Simulation summary

CCSD(T)//ωB97X-D3(BJ) predicts that gaseous Re(OMe) (name: methoxorhenium) (remark: not checked against measurements) has a vertical IP of 7.33 eV, an adiabatic ionisation potential (AIP) of 7.29 eV, a vertical electron affinity of 0.72 eV, an adiabatic electron affinity (AEA) of 1.04 eV and an E(neutral) − E(anion) at the anion's equilibrium geometry of 1.19 eV. r²SCAN-D4//ωB97X-D3(BJ) predicts that gaseous TiCpH3 (name: (cyclopentadienyl)trihydridotitanium) (remark: not checked against measurements) has a vertical IP of 9.53 eV, a first adiabatic ionization energy (cation relaxes to a rearranged structure) of 6.74 eV, a vertical electron affinity of 0.66 eV, an adiabatic electron affinity (AEA) of 1.09 eV and an E(neutral) − E(anion) at the anion's equilibrium geometry of 1.32 eV.